| crystal | space group | system | theory | remark | work function [eV] | measured |
|---|---|---|---|---|---|---|
| (010)-oriented PdNiSi<sub>2</sub> surface | Pmn2<sub>1</sub> | film thickness 5.4 Å | WC | - | 4.87 | - |
| L10 FePt | P4/mmm | (110) surface, 3.8 Å film | DFT (LDA) | - | 5.37 | - |
| (001)-oriented rutile VO<sub>2</sub> surface | P4<sub>2</sub>/mnm | film thickness 7.0 Å | DFT-PBEsol | - | 4.70 | VO2 (P21/c): work function 4.81 eV |
| Rh | - | (110) thin film, t ≈ 13 Å, outermost Rh atoms replaced with Ni | DFT-PBE | doubtful | 4.70 | - |
| Pt<sub>2</sub>STe | R3m | two-dimensional (2D) nanosheet, N = 4 layers | DFT (LDA) | doubtful | 4.77 | - |
| (11-20)-oriented BaZrO<sub>2</sub> surface | R3m | film thickness 3.7 Å | RPBE | - | 2.05 | - |
| InSn | C2/m | (010) surface, 11.5 Å film | DFT-PBEsol | - | 3.96 | - |
| (010)-oriented Fe<sub>3</sub>Al<sub>2</sub>Si<sub>3</sub> surface | P-1 | film thickness 11.8 Å | BLYP | - | 4.34 | - |
| (001)-oriented body-centered cubic Mo surface | - | film thickness 15.8 Å | DFT-PBEsol | - | 3.95 | work function 4.4 eV (single crystal, (001) face) |
| PdNiBi2 | P-3m1 | (10-10) surface, 14.7 Å film | DFT-PBE | - | 4.16 | - |
| (001)-oriented Cd<sub>3</sub>SSe<sub>2</sub> surface | Immm | film thickness 5.9 Å | DFT-HSE06 | doubtful | 5.10 | - |
| (11-20)-oriented WMoN<sub>2</sub> surface | P3m1 | film thickness 4.4 Å | DFT-PBE | - | 3.64 | - |